Simulation summary

Task: estimate the r2SCAN shifted to the HSE06 gap result for Ba3Hf2O5S2 [I4/mmm].
Answer: threshold energy for direct absorption of 1 per micrometer 3.79 eV, calculated absorption onset relative to the band gap 0.04 eV, threshold energy for direct absorption of 10 per micrometer 4.52 eV, absorption coefficient at 589 nm from direct transitions 0.00 per μm and photovoltaic efficiency limit of a 0.5 μm film from direct optical transitions 0.3 %

Q: What does r2SCAN+rVV10 shifted to the HSE06 gap give for Br6Cu2RbSb [R-3, rhombohedral]?
A: The threshold energy for direct absorption of 1 per micrometer is 3.19 eV, the calculated absorption onset relative to the band gap is 0.19 eV, the threshold energy for direct absorption of 10 per micrometer is 3.37 eV, the absorption coefficient at 589 nm from direct transitions is 0.00 per μm and the photovoltaic efficiency limit of a 0.5 μm film from direct optical transitions is 2.6 %.

Q: What does r2SCAN+rVV10 shifted to the HSE06 gap give for SiC2N6H12F6 [C2/m, monoclinic]?
A: The threshold energy for direct absorption of 1 per micrometer is 6.76 eV, the calculated absorption onset relative to the band gap is 0.03 eV, the threshold energy for direct absorption of 10 per micrometer is 7.11 eV, the absorption coefficient at 589 nm from direct transitions is 0.00 per μm and the photovoltaic efficiency limit of a 0.5 μm film from direct optical transitions is 0.0 %.

Q: What does r2SCAN shifted to the HSE06 gap give for Ac3B2LiO8 [P-3m1, trigonal]?
A: The threshold energy for direct absorption of 1 per micrometer is 6.12 eV, the calculated absorption onset relative to the band gap is 0.26 eV, the threshold energy for direct absorption of 10 per micrometer is 6.84 eV, the absorption coefficient at 589 nm from direct transitions is 0.00 per μm and the photovoltaic efficiency limit of a 0.5 μm film from direct optical transitions is 0.0 %.

Q: What does r2SCAN+rVV10 shifted to the HSE06 gap give for C11H18N8O3 [Pmn21]?
A: The threshold energy for direct absorption of 1 per micrometer is 4.93 eV, the calculated absorption onset relative to the band gap is 0.08 eV, the threshold energy for direct absorption of 10 per micrometer is 5.91 eV, the absorption coefficient at 589 nm from direct transitions is 0.00 per μm and the photovoltaic efficiency limit of a 0.5 μm film from direct optical transitions is 0.0 %.

Task: estimate the r2SCAN shifted to the HSE06 gap result for O6PaSr2Tl3 [C2/m, monoclinic].
Answer: threshold energy for direct absorption of 1 per micrometer 2.95 eV, calculated absorption onset relative to the band gap 0.08 eV, threshold energy for direct absorption of 10 per micrometer 3.16 eV, absorption coefficient at 589 nm from direct transitions 0.00 per μm and photovoltaic efficiency limit of a 0.5 μm film from direct optical transitions 5.0 %

Q: What does r2SCAN shifted to the HSE06 gap give for orthorhombic GaLiS2?
A: The threshold energy for direct absorption of 1 per micrometer is 4.31 eV, the calculated absorption onset relative to the band gap is 0.06 eV, the threshold energy for direct absorption of 10 per micrometer is 4.72 eV, the absorption coefficient at 589 nm from direct transitions is 0.00 per μm and the photovoltaic efficiency limit of a 0.5 μm film from direct optical transitions is 0.0 %.

Q: What does r2SCAN+U shifted to the HSE06 gap give for SrZnVF6 [P312]?
A: The threshold energy for direct absorption of 1 per micrometer is 6.24 eV, the calculated absorption onset relative to the band gap is 3.35 eV, the threshold energy for direct absorption of 10 per micrometer is 8.73 eV, the absorption coefficient at 589 nm from direct transitions is 0.00 per μm and the photovoltaic efficiency limit of a 0.5 μm film from direct optical transitions is 0.4 %.

Q: What does r2SCAN+rVV10 shifted to the HSE06 gap give for Ag2Cl6PdRb2 [C2/m, monoclinic]?
A: The threshold energy for direct absorption of 1 per micrometer is 3.13 eV, the calculated absorption onset relative to the band gap is 0.30 eV, the threshold energy for direct absorption of 10 per micrometer is 4.02 eV, the absorption coefficient at 589 nm from direct transitions is 0.00 per μm and the photovoltaic efficiency limit of a 0.5 μm film from direct optical transitions is 4.0 %.

Task: estimate the r2SCAN shifted to the HSE06 gap result for Cs2KFe(CN)6 [P21/c].
Answer: threshold energy for direct absorption of 1 per micrometer 3.20 eV, calculated absorption onset relative to the band gap 0.05 eV, threshold energy for direct absorption of 10 per micrometer 4.81 eV, absorption coefficient at 589 nm from direct transitions 0.00 per μm and photovoltaic efficiency limit of a 0.5 μm film from direct optical transitions 0.4 %

Q: What does r2SCAN+U+rVV10 shifted to the HSE06 gap give for BrClFeO2Pb2 [Cm, monoclinic]?
A: The threshold energy for direct absorption of 1 per micrometer is 3.28 eV, the calculated absorption onset relative to the band gap is 0.59 eV, the threshold energy for direct absorption of 10 per micrometer is 4.15 eV, the absorption coefficient at 589 nm from direct transitions is 0.00 per μm and the photovoltaic efficiency limit of a 0.5 μm film from direct optical transitions is 2.1 %.

Task: estimate the r2SCAN+U shifted to the HSE06 gap result for BaF8Na2U [P1, triclinic].
Answer: threshold energy for direct absorption of 1 per micrometer 5.00 eV, calculated absorption onset relative to the band gap 1.50 eV, threshold energy for direct absorption of 10 per micrometer 7.10 eV, absorption coefficient at 589 nm from direct transitions 0.00 per μm and photovoltaic efficiency limit of a 0.5 μm film from direct optical transitions 0.1 %

Q: What does r2SCAN shifted to the HSE06 gap give for LiClO4·H2O [C2/c, monoclinic]?
A: The threshold energy for direct absorption of 1 per micrometer is 8.76 eV, the calculated absorption onset relative to the band gap is 0.74 eV, the threshold energy for direct absorption of 10 per micrometer is 9.33 eV, the absorption coefficient at 589 nm from direct transitions is 0.00 per μm and the photovoltaic efficiency limit of a 0.5 μm film from direct optical transitions is 0.0 %.

Q: What does r2SCAN+U+rVV10 shifted to the HSE06 gap give for RbCrSbCl6 [C2]?
A: The threshold energy for direct absorption of 1 per micrometer is 3.41 eV, the calculated absorption onset relative to the band gap is 0.03 eV, the threshold energy for direct absorption of 10 per micrometer is 5.04 eV, the absorption coefficient at 589 nm from direct transitions is 0.00 per μm and the photovoltaic efficiency limit of a 0.5 μm film from direct optical transitions is 0.4 %.

Q: What does r2SCAN shifted to the HSE06 gap give for EuN2Si [I-42d, tetragonal]?
A: The threshold energy for direct absorption of 1 per micrometer is 2.75 eV, the calculated absorption onset relative to the band gap is 0.16 eV, the threshold energy for direct absorption of 10 per micrometer is 2.82 eV, the absorption coefficient at 589 nm from direct transitions is 0.00 per μm and the photovoltaic efficiency limit of a 0.5 μm film from direct optical transitions is 7.3 %.

Task: estimate the r2SCAN+rVV10 shifted to the HSE06 gap result for RbBaBr3 [Pnma].
Answer: threshold energy for direct absorption of 1 per micrometer 5.64 eV, calculated absorption onset relative to the band gap 0.17 eV, threshold energy for direct absorption of 10 per micrometer 6.04 eV, absorption coefficient at 589 nm from direct transitions 0.00 per μm and photovoltaic efficiency limit of a 0.5 μm film from direct optical transitions 0.0 %